According to the study of doping limits (r2SCAN, against HSE06's band edges), 2H-aluminum phosphide has a p-type doping limit above the valence-band top of -0.32 eV and a n-type doping limit below the conduction-band bottom of -0.51 eV.
According to HSE06+D3, MoAs2S in P-1 has a volume of 18.9 Å³ per atom.